{"compound": "amorphous In-Ga-Zn oxide (In:Ga:Zn = 3:2:1)", "system": "O atom (bonded to 2 In and 1 Zn; 2.77 Å from the defect) at interstitial H (charge -1; as H on metal; nearest metals In at 1.7 Å, In at 2.0 Å, Ga at 2.6 Å, Ga at 2.7 Å and Ga at 3.5 Å)", "method": "LAK on r2SCAN geometries", "remark": "such values missed their lab check; a learned potential made the glass; usually not the lowest form at this charge", "nuclear quadrupole coupling constant C_Q of ¹⁷O [MHz]": 4.54}
{"compound": "a-InGaZnO4 at a low density of 4.75 g/cm³", "system": "O atom (bonded to 2 Ga and 1 Zn; 3.84 Å from the defect) at an O vacancy (charge 0; the missing O was bonded to 1 In, 1 Ga and 1 Zn; nearest metals In at 1.7 Å, Ga at 1.7 Å, Zn at 2.4 Å, Ga at 3.0 Å and Zn at 3.7 Å)", "method": "LAK on r2SCAN geometries", "remark": "such values missed their lab check; a learned potential made the glass", "nuclear quadrupole coupling constant C_Q of ¹⁷O [MHz]": 4.36}
{"compound": "amorphous indium gallium zinc oxide with an atomic ratio of In:Ga:Zn = 1:4:1", "system": "O atom (bonded to 1 In and 2 Ga; 3.10 Å from the defect) at an O vacancy (charge 0; the missing O was bonded to 3 Ga; nearest metals Ga at 1.6 Å, Ga at 1.7 Å, Ga at 2.4 Å, Ga at 2.8 Å and Ga at 3.2 Å)", "method": "r2SCAN", "remark": "such values missed their lab check; a learned potential made the glass", "nuclear quadrupole coupling constant C_Q of ¹⁷O [MHz]": 5.36, "EFG tensor asymmetry": 0.42}
{"compound": "amorphous In-Ga-Zn oxide (In:Ga:Zn = 1:3:6)", "system": "O atom (bonded to 2 Ga and 1 Zn at 1.86 to 1.99 Å), defect-free, quenched sample 3", "method": "HSE06 on r2SCAN geometries", "remark": "such values missed their lab check; a learned potential made the glass", "nuclear quadrupole coupling constant C_Q of ¹⁷O [MHz]": 5.84}
{"compound": "Ga2O3 (amorphous)", "system": "O atom (bonded to 4 Ga; 2.88 Å from the defect) at an O vacancy holding two H (charge +2; as one H on metal and a hydroxyl; the missing O was bonded to 3 Ga; nearest metals Ga at 1.8 Å, Ga at 1.9 Å, Ga at 2.4 Å, Ga at 3.1 Å and Ga at 3.5 Å)", "method": "r2SCAN", "remark": "such values missed their lab check; a learned potential made the glass", "nuclear quadrupole coupling constant C_Q of ¹⁷O [MHz]": -1.85, "EFG tensor asymmetry": 0.34}
{"compound": "a-Ga-Zn-O (cation ratio Ga:Zn = 1:1)", "system": "O atom (bonded to 2 Ga and 2 Zn; 2.74 Å from the defect) at interstitial H (charge -1; as H on metal; nearest metals Zn at 1.7 Å, Zn at 1.8 Å, Ga at 2.5 Å, Zn at 3.1 Å and Ga at 3.3 Å)", "method": "LAK on r2SCAN geometries", "remark": "such values missed their lab check; a learned potential made the glass; usually not the lowest form at this charge; the sign means little, as η is near 1", "nuclear quadrupole coupling constant C_Q of ¹⁷O [MHz]": 3.60}
{"compound": "amorphous indium gallium zinc oxide with an atomic ratio of In:Ga:Zn = 1:3:2", "system": "O atom (bonded to 2 Ga and 1 Zn; 3.11 Å from the defect) at interstitial H (charge -1; as H on metal; nearest metals In at 1.8 Å, Zn at 2.0 Å, In at 2.8 Å, Ga at 2.9 Å and Zn at 3.2 Å)", "method": "LAK on r2SCAN geometries", "remark": "such values missed their lab check; a learned potential made the glass; usually not the lowest form at this charge", "nuclear quadrupole coupling constant C_Q of ¹⁷O [MHz]": 4.02}
{"compound": "a-In-Zn-O (cation ratio In:Zn = 1:2)", "system": "O atom (bonded to 1 In and 3 Zn; 3.08 Å from the defect) at interstitial H (charge -1; as a hydroxyl; nearest metals Zn at 2.5 Å, Zn at 2.5 Å, Zn at 2.7 Å, In at 2.9 Å and Zn at 3.1 Å)", "method": "HSE06 on r2SCAN geometries", "remark": "such values missed their lab check; a learned potential made the glass; it may ionize in a larger cell; metals trap two of the electrons, and in HSE06 such forms are almost never as stable as charge +1; includes a lasting rearrangement of the glass", "nuclear quadrupole coupling constant C_Q of ¹⁷O [MHz]": 3.04}